Task: estimate the mTASK result for MgMnMo2O8 (space group No. 3).
Answer: total magnetic moment per atom 0.42 μB per atom

Task: estimate the HSE12s result for epsilon-Fe2N-type tungsten hemicarbide.
Answer: density of states within about 0.2 eV of the Fermi energy 0.479 states/eV per atom

Q: What does r2SCAN give for Hf3IrAg2Al3 (space group No. 189) (under 12 GPa)?
A: The density of states within about 0.2 eV of the Fermi energy is 0.551 states/eV per atom.

Task: estimate the r2SCAN result for Zr3TaNb8 (space group No. 160) (-0.5% (10-10) biaxial strain).
Answer: density of states within about 0.4 eV of the Fermi energy 1.456 states/eV per atom, E(ε) − E(0) 0.443 meV atom⁻¹ and direction-averaged in-plane stress σip (positive for tension) -0.743 GPa

Q: What does HSE03 give for CuHg2InS4 (space group No. 8)?
A: The computed direct band gap is 0.488 eV.

Q: What does SevenNet-l3i5 (machine-learned potential) give for Mn5Pt (space group No. 189)?
A: The K0 is 285 GPa.

Task: estimate the HSE06 result for rhombohedral perovskite lanthanum aluminium oxide.
Answer: computed band gap 5.30 eV
As measured, LaAlO3 (R-3c) has a band gap of 5.6 eV (perovskite).

Task: estimate the r2SCAN+D3(BJ) result for ordered In0.875Al0.125Sb (space group No. 38).
Answer: formation energy -0.21 eV/atom

Task: estimate the PBEsol result for BeMg2Se2Te (space group No. 156).
Answer: elastic stiffness c13 32.64 GPa, elastic stiffness c33 95.35 GPa, elastic stiffness c44 14.42 GPa, Poisson's ratio (Voigt–Reuss–Hill average) 0.333, polycrystalline longitudinal elastic wave velocity vl 4.477 km s⁻¹ and isotropic aggregate VS 2.242 km s⁻¹

Q: What does PBEsol give for ZnCuAl4O8 (space group F-43m)?
A: The density of states within about 0.4 eV of the Fermi energy is 0.245 states/eV per atom, the spin polarization near the Fermi level is -77.84 % and the maximum site-projected spin moment is 0.606 Bohr magnetons.

Task: estimate the PBEsol result for InGaAl5P7 (space group R3m).
Answer: isotropic aggregate VS 3.816 km s⁻¹ and θD from elastic constants 458.0 K

Q: What does MN15-L give for Zr3Pt2S7Se3 (space group No. 156)?
A: The computed band gap is 0.18 eV.

Task: estimate the PBEsol+DMFT result for CoPd4In5 (space group No. 123).
Answer: largest paramagnetic-state d-shell local moment at long times 0.421 Bohr magnetons, largest unscreened (instantaneous) d-shell local moment 1.375 Bohr magnetons and quasiparticle mass enhancement 1.416

Q: What does MACE-MPA-0 (machine-learned potential) give for Mn3CoGa4 (space group No. 123)?
A: The polycrystalline shear modulus in the Voigt-Reuss-Hill approximation is 59.81 GPa, the E_Hill is 154.4 GPa, the elastic stiffness c11 is 200.1 GPa, the elastic stiffness c12 is 60.36 GPa, the elastic stiffness c13 is 105.7 GPa and the elastic stiffness c33 is 166.0 GPa.

Q: What does PBEsol give for Fe2CoNi5 (space group No. 47) (+1.2% uniaxial deformation along [001])?
A: The unit cell dimension a is 3.448 Å, the unit-cell edge length b is 3.516 Å, the lattice parameter c is 7.005 Å, the calculated density is 9.075 g/cm³, the mean distance to the closest neighbouring atom is 2.453 Å and the minimum first-shell distance around Co is 2.446 Å.

Q: What does r2SCAN give for ZnCdTe2 (space group P-4m2) (+1.5% uniaxial strain along [110])?
A: The mh* (harmonic average over directions) is 0.232 m0, the E(ε) − E(0) is 0.737 meV atom⁻¹ and the σ (uniaxial, tension positive) is 0.491 GPa.

Q: What does PBEsol+DMFT give for Ba2CoF6 (space group No. 139)?
A: The largest paramagnetic-state d-shell local moment at long times is 2.919 Bohr magnetons and the largest unscreened (instantaneous) d-shell local moment is 2.932 Bohr magnetons.

Q: What does LDA give for K2ScH5 (space group No. 123) (same cell size and shape as K2AlH5)?
A: The polycrystalline shear modulus in the Voigt-Reuss-Hill approximation is 16.90 GPa, the E_Hill is 44.10 GPa, the elastic stiffness c11 is 57.06 GPa, the elastic stiffness c12 is 12.44 GPa and the elastic stiffness c13 is 25.19 GPa.

Q: What does vdW-DF3-opt1 give for V2MoCrN4 (space group No. 187)?
A: The volume is 8.7 Å^3/atom.

Q: What does r2SCAN give for ordered Mg0.5Zn0.5O (space group No. 12) (-3% (001) biaxial strain)?
A: The volume is 9.1 Å^3/atom.

Task: estimate the RS-DDH result for Mg2ZrPbO6 (space group No. 146).
Answer: computed direct band gap 4.204 eV

Q: What does optB88-vdW give for Ta3Mo5 (space group No. 44) (under 8 GPa)?
A: The density of states within about 0.2 eV of the Fermi energy is 0.484 states/eV per atom.

Q: What does HSE06 give for GeTiO3 (space group No. 38)?
A: The computed direct band gap is 3.391 eV.

Task: estimate the AM05 result for AuCu (space group Pm-3m) (+1.2% biaxial strain in the (001) plane).
Answer: density of states within about 0.2 eV of the Fermi energy 0.294 states/eV per atom, mean carrier speed at the Fermi energy 11.09 10⁵ m/s and direction-averaged in-plane stress σip (positive for tension) 0.336 GPa